Simulation summary

Task: estimate the DFT-PBEsol result for the (11-20) surface plane of GeSiC in P3m1 (4.9 Å film).
Answer: average nearest-neighbour interatomic distance 1.962 angstrom, height difference between the highest and lowest nuclei in the film 4.693 angstrom and shortest interatomic distance d_min 1.814 angstrom

Q: What does DFT (r2SCAN) give for the (0001) surface plane of ordered In0.25Al0.75 in P63/mmc (12.8 Å film) (remark: doubtful: it includes the strain energy of another functional's geometry)?
A: The specific surface energy is 0.5 J m-2.

Q: What does optB88-vdW give for Hf3SSe5 in R3?
A: The average electron effective mass is 0.50 m_0.

Q: What does DFT-PBEsol give for the (110) surface of FeCoNi2 in Pmmm (6.0 Å film)?
A: The vacuum work function is 5.1 eV.

Task: estimate the DFT-PBE result for the (001) surface of Al4SiO8 in C2/m (14.8 Å film).
Answer: average nearest-neighbour interatomic distance 1.779 angstrom, height difference between the highest and lowest nuclei in the film 14.15 angstrom and shortest interatomic distance d_min 1.733 angstrom

Task: estimate the DFT-PBE result for the (100) surface plane of PbFCl-type SrFBr (8.4 Å film).
Answer: CBM depth below vacuum 1.7 eV

Q: What does DFT-PBEsol give for InSc2GaO6 in R3?
A: The average volume per atom is 11 Å3/atom.

Q: What does DFT-PBE give for Co2NiSi6 in I4/mmm?
A: The enthalpy of formation is -0.5 eV atom⁻¹.

Q: What does RPBE give for the neutral Sc self-interstitial (Sc_i) in cubic scandium sesquioxide (40-atom cell)?
A: The maximum spin magnetic moment on a single atom is 0.252 μB.

Q: What does DFT-PBE give for the (110) surface plane of nickel disilicide in Fm-3m (9.6 Å film)?
A: The vacuum work function is 4.8 eV.
In experiments on NiSi2 (Fm-3m), the work function is 5.03 eV.

Task: estimate the HSE06@PBE result for the (001) surface plane of cubic zirconium oxide sulfide (11.4 Å film).
Answer: calculated E_gap 3.2 eV

Task: estimate the DFT-PBE result for the (11-20) surface plane of Al2SrSi2 in P-3m1 (6.3 Å film) (remark: doubtful: it includes the strain energy of another functional's geometry).
Answer: specific surface energy 0.8 J m-2

Q: What does DFT-PBE give for the (11-20) surface plane of AuYGe in P63mc (6.7 Å film)?
A: The N(E) within ~0.2 eV of E_F is 0.625 states/eV per atom.

Q: What does Stillinger-Weber (force field) give for the (11-20) surface of wurtzite HgSe in P63mc (10.9 Å film)?
A: The specific surface energy is 0.5 J m-2.

Task: estimate the DFT (LDA) result for a substitutional Hg impurity at the In site (HgIn) in InAgOSe in I212121 (25% Hg).
Answer: N(E) within ~0.4 eV of E_F 0.285 states/eV per atom

Task: estimate the DFT-PBE result for the (010) surface of In2GaAsSb2 in Imm2 (6.7 Å film).
Answer: specific surface energy 0.4 J m-2

Q: What does PET-OMat-S (machine-learned potential) give for Sn2Si4C3Ge3 in Cm?
A: The VRH shear modulus G is 38.35 GPa, the Hill Young's modulus E_H is 100.9 GPa, the polycrystalline Poisson's ratio ν (Hill average) is 0.316, the empirically estimated Vickers hardness is 5.791 GPa, the aggregate compressional wave velocity V_P is 5.429 km/s and the transverse elastic wave velocity in the polycrystal is 2.817 km/s.

Q: What does PET-MAD-S 1.6 (machine-learned potential) give for a neutral W vacancy (VW) in tungsten hemicarbide in P-31m (27-atom cell, W-rich)?
A: The ΔE_f is 2.0 eV.

Task: estimate the DFT (LDA) result for vacancy-ordered double perovskite caesium hafnium chloride (remark: doubtful: it includes the strain energy of another functional's geometry).
Answer: enthalpy of formation -2.2 eV atom⁻¹

Task: estimate the DFT (LDA) result for Pt7Au in Fm-3m.
Answer: enthalpy of formation 0.0 eV atom⁻¹

Q: What does DFT-PBEsol give for ScAlO3 in R3c?
A: The stiffness matrix element C13 is 100.6 GPa, the stiffness matrix element C33 is 254.5 GPa, the stiffness matrix element C44 is 103.6 GPa, the polycrystalline Poisson's ratio ν (Hill average) is 0.271, the aggregate compressional wave velocity V_P is 8.967 km/s and the transverse elastic wave velocity in the polycrystal is 5.025 km/s.
As measured, ScAlO3 (perovskite, Pnma) has a longitudinal speed of sound of 10.08 km/s (isotropic aggregate value) and a transverse speed of sound of 5.72 km/s (isotropic aggregate value).

Q: What does optB88-vdW give for the (111) surface of gamma′-Ni3Al in Pm-3m (4.1 Å film) (remark: doubtful: it includes the strain energy of another functional's geometry)?
A: The specific surface energy is 2.3 J m-2.

Q: What does DFT-PBEsol give for the (10-10) surface of hcp Pb in P63/mmc (14.9 Å film)?
A: The average nearest-neighbour interatomic distance is 3.343 angstrom, the height difference between the highest and lowest nuclei in the film is 12.40 angstrom and the shortest interatomic distance d_min is 3.270 angstrom.

Q: What does DFT-PBEsol give for the (11-20) surface plane of Cu2SeBr in R3m (5.8 Å film)?
A: The specific surface energy is 0.3 J m-2.

Task: estimate the DFT-PBEsol result for Hf2ScC3 in P-3m1.
Answer: cell length a 3.268 angstrom and c 8.000 angstrom

Q: What does DFT-PBEsol give for ZrHfCo4SiGe3 in Amm2?
A: The N(E) within ~0.4 eV of E_F is 0.661 states/eV per atom and the alloy formation enthalpy from the Cmmm parent compounds Co4HfZrSi4 and Co4HfZrGe4 is 0.5 meV per atom.

Task: estimate the DFT-PBE result for Ag2Sr in Imma (remark: doubtful: it includes the strain energy of another functional's geometry).
Answer: enthalpy of formation -0.3 eV atom⁻¹

Q: What does optB86b-vdW give for the (001) surface plane of Ni2PtCoSi4 in P21/m (7.7 Å film)?
A: The calculated E_gap is 0.0 eV.

Task: estimate the DFT-PBEsol result for In4AsN3 in Pm-3m.
Answer: ρ_calc 7.817 g/cm3, average nearest-neighbour interatomic distance 2.483 angstrom, cell length a 4.965 angstrom, average distance from N to its 6 nearest neighbors 2.483 angstrom and average distance from As to its 6 nearest neighbors 2.483 angstrom

Q: What does DFT (LDA) give for the (11-20) surface plane of WZrC2 in P-6m2 (7.7 Å film)?
A: The vacuum work function is 3.6 eV.

Task: estimate the DFT-PBEsol result for the (110) surface plane of full-Heusler Co2MnSi (3.9 Å film).
Answer: average nearest-neighbour interatomic distance 2.353 angstrom, height difference between the highest and lowest nuclei in the film 2.304 angstrom and shortest interatomic distance d_min 2.339 angstrom

Task: estimate the DFT-PBE result for a 2D slab of gallium monoselenide.
Answer: ionization energy 5.6 eV